Simulation summary

crystal, theory, remark, work function Φ of the detached electrode [eV], unrelaxed W_sep [J m⁻²]
Cd3Al on amorphous ZrO2, DFT (r2SCAN), a learned potential made the glass, 4.019, 1.152